1. RbBaAg₂Te₄ (Cmcm, orthorhombic), no spin: DFT (r2SCAN) volume 32.2 Å³ per atom
2. Lu5Te7 (C2/m): DFT (r2SCAN) volume 30.5 Å³ per atom
3. VCu₆₃ (Fm-3m, cubic): DFT (r2SCAN) volume 11.5 Å³ per atom
4. In₅SnSb₃Te (P1, triclinic): r²SCAN+rVV10 volume 35.1 Å³ per atom
5. Cs₂₄Cr₇MoO₂₈ (P1, triclinic): hybrid DFT (HSE06) volume 23.9 Å³ per atom
6. Ba₂Cu₂ZrS₅ (C2/m, monoclinic): DFT (r2SCAN) volume 22.3 Å³ per atom
7. K₂CaH₄ (I4/mmm, tetragonal): DFT (r2SCAN) volume 19.5 Å³ per atom
8. In₁₅BTe₈S₁₆ (Cm, monoclinic): HSEsol volume 30.0 Å³ per atom
9. Bi₇InV₂₄O₇₂ (C2, monoclinic): DFT (r2SCAN) volume 15.2 Å³ per atom
10. LiGaPo₂ (I-42d, tetragonal): DFT (r2SCAN) volume 33.1 Å³ per atom
11. NaV₃O₇ (Pnma, orthorhombic): DFT (r2SCAN) volume 12.4 Å³ per atom
12. Rb₂BaNb₂O₇ (C2/m, monoclinic): DFT (r2SCAN) volume 15.5 Å³ per atom